First-principles data

r2SCAN predicts that a neutral nickel-site vacancy (site 2 of 3) in IrNi5 (C2/m) (36-atom simulation cell, Ir-rich chemical potentials) has a formation energy of 1.50 eV.
r²SCAN+D4 predicts that a neutral Au interstitial in RbAuS2O8 (P-1) (36-atom cell, from the pure elements) has a formation energy of 2.13 eV.
PBEsol predicts that a neutral Pd vacancy (next to 4 Bi and 8 Pd) in MnPd6Bi (P4/mmm) (32-atom cell, from the pure elements) has a formation energy of 0.67 eV.
HSE06 gives a neutral nitrogen interstitial in TiNb3C2N2 (I4/mmm) (supercell size: 32 atoms, reference: pure elements) (remark: doubtful: it includes the strain energy of another functional's geometry) a formation energy of 3.22 eV.